compound  space group  method  result
NaBC  P-6m2  r2SCAN  theoretical least direct gap 1.33 eV
Ba4YCu3O9  Pm-3n  r2SCAN  mean Bader charge (Ba) 1.54 e; mean Bader charge (Y) 2.16 e; mean Bader charge (Cu) 1.01 e; mean Bader charge (O) -1.26 e
CsCoF3  C2/m  r2SCAN+U  electron density of states mass 28 m_e; effective density of conduction states at 300 K 3.8e+21 per cm³; distance to the next conduction band of its spin 0.01 eV; hole density of states mass 22 m_e; effective density of valence states at 300 K 2.5e+21 per cm³; distance to the next valence band of its spin 0.05 eV
dicalcium ferrite  Pbam  r2SCAN+U  log moment slope with log volume 0.13; hydrostatic bulk modulus 122 GPa
ZnCu2  I41/amd  r2SCAN  energy of formation -0.08 eV per atom
RhRu2HfB  P4/mmm  r2SCAN  plasma frequency 4.00 eV; rms Fermi velocity 5.08 ×10⁵ m/s; resistivity times mean free path 16.2 ×10⁻¹⁶ Ω m²; lowest plasma frequency 3.34 eV; highest plasma frequency 4.30 eV; resistivity times mean free path along best axis 14.4 ×10⁻¹⁶ Ω m²
C12H8BrCuN2  P-1  HSE06  theoretical band gap 2.20 eV
Fe3Mo2Si  P63/mmc  r2SCAN  states at the Fermi level per eV per atom of its element (Mo 4d) 0.63; states at the Fermi level per eV per atom of its element (Fe 3d) 0.50; states at the Fermi level per eV per atom of its element (Si 3p) 0.10
PuPa2O6  P-3m1  r2SCAN  states at Fermi level with spin-orbit coupling 0.42 per eV per atom
RbLaCuSe3  Cmcm  r2SCAN+rVV10  volume 29.2 Å³ per atom
Zn4Ag5  I4/mmm  r2SCAN  mean interband ε2 from 800 to 2500 nm 29
C2H6N4O  P21/c  HSE06  theoretical least direct gap 6.05 eV; theoretical band gap with spin-orbit coupling 6.05 eV
TcCa3O6  R-3  r2SCAN  mean Bader basin volume (Ca) 12.0 Å³; mean Bader basin volume (Tc) 9.0 Å³; mean Bader basin volume (O) 15.4 Å³
Sn3Y2Sb  I41/amd  r2SCAN  elastic constant (C11) 114 GPa; elastic constant (C12) 51.2 GPa; elastic constant (C13) 42.0 GPa; elastic constant (C33) 74.5 GPa; elastic constant (C44) 39.6 GPa; elastic constant (C66) 61.0 GPa
ordered Hg0.5Cd0.5Se  Cm  r2SCAN+rVV10  distance to the next valence band 0.00 eV
Bi12Ni4Ca  Im-3  r2SCAN+rVV10  mean Bader charge (Ca) 1.37 e; mean Bader charge (Ni) -0.26 e; mean Bader charge (Bi) -0.03 e
Cu2AgLiO2  Ibam  r2SCAN + spin-orbit coupling  valence spin splitting 0.00 meV; valence spin splitting coefficient α 0.00 eV Å; conduction spin splitting 0.00 meV; conduction spin splitting coefficient α 0.00 eV Å
AcNaPo2  R-3m  r2SCAN+rVV10  nearest neighbours (Na–Po) 3.35 Å; nearest neighbours (Ac–Po) 3.41 Å
Sc4CoGa12  Im-3m  r2SCAN  interband ε2 (3 eV) 21; interband ε2 (5 eV) 11
LiBC2O4F2·2H2O  P21/c  r2SCAN+rVV10  energy above hull 56 meV/atom; cohesive energy 4.90 eV/atom; density 1.98 g/cm³
TiSc2Cs2S6  C2/m  r2SCAN+rVV10  energy above hull 29 meV/atom; cohesive energy 4.93 eV/atom; density 3.45 g/cm³
GaScCa2S5  Cmc21  r2SCAN  electrons per atom (filled shells, Sc 3d) 1.6; electrons per atom (filled shells, Ga 4s) 0.9; band centre from the valence band top (filled shells, Ga 4s) -7.77 eV; electrons per atom (filled shells, Ga 4p) 1.8; electrons per atom (filled shells, S 3p) 5.0; band centre from the valence band top (filled shells, S 3p) -1.98 eV
Ir4Fe3  I4/mmm  r2SCAN  bulk modulus 255 GPa
PaIn2NaBr8  P2/m  HSE06  theoretical band gap 1.32 eV